{"formula": "AlRu", "sg": "P63/mmc", "xc": "vdW-DF-cx", "density of states within about 0.2 eV of the Fermi level [states/eV per atom]": 0.568, "mean Fermi velocity [10⁵ m/s]": 5.637}
{"formula": "Hg₃Sb₂", "sg": "P3̄m1, #164", "xc": "DFT (PBE)", "density of states within about 0.2 eV of the Fermi level [states/eV per atom]": 0.439}